orthorhombic CoGe (100) (Pnma, no. 62), 5.4 Å thin film / HSE06 hybrid DFT (remark: doubtful: the cells may be in different spin or electronic states, so their differences needn't come from the stated change) / density of electronic states g(E) within roughly 0.2 eV on either side of the Fermi level: 0.268 states/eV per atom